Computed values

Compound & Space group & Method & Result \\
\hline
strontium cerium nickel phosphide (SrCeNi2P2) & P-3m1 & r2SCAN meta-GGA & μ_0M_s 0.054 T; electron spin polarisation at εF 65 % \\
uranium ruthenium hydride (URuH6) & R-3m & r2SCAN meta-GGA & μ_0M_s 0.36 T \\
Mn5Si & C2/m & r2SCAN meta-GGA & μ_0M_s 0.084 T; electron spin polarisation at εF -38 % \\
La8Ti intermetallic & I4/mmm & r2SCAN meta-GGA & μ_0M_s 0.028 T; electron spin polarisation at εF -15 % \\
MoBr2Cl3 & P-1 & r2SCAN+U+rVV10 & μ_0M_s 0.073 T \\
iron cobalt palladium nitride (Fe2CoPdN) & P4/mmm & r2SCAN meta-GGA & μ_0M_s 1.61 T; electron spin polarisation at εF -74 % \\
MnFe5Ge3 & P-31m & r2SCAN meta-GGA & μ_0M_s 1.16 T; electron spin polarisation at εF -43 % \\
Cu2MgMn4(PO4)6 & C2 & r2SCAN+U & μ_0M_s 0.36 T \\
Cs2ScPuBr6 & Fm-3m & r2SCAN+rVV10 & μ_0M_s 0.23 T; electron spin polarisation at εF 100 % \\
Cs2AmO2Cl4 & C2/m & r2SCAN+rVV10 & μ_0M_s 0.14 T \\
lanthanum iron oxide (La3FeO6) & Cmc2_1 & r2SCAN+U & μ_0M_s 0.37 T \\
Sr2NpMoO6 & P21/c & r2SCAN+U & μ_0M_s 0.41 T \\
Sc12Cu5Bi intermetallic & Immm & r2SCAN meta-GGA & μ_0M_s 0.038 T; electron spin polarisation at εF -5 % \\
yttrium zinc telluride (Y6ZnTe2) & Pnma & r2SCAN+rVV10 & μ_0M_s 0.001 T; electron spin polarisation at εF -22 % \\
yttrium iron arsenide (YFe4As2) & P4_2/mnm & r2SCAN meta-GGA & μ_0M_s 1.16 T; electron spin polarisation at εF -62 % \\
Au2MnIn intermetallic & P2/m & r2SCAN meta-GGA & μ_0M_s 0.69 T; electron spin polarisation at εF -6 % \\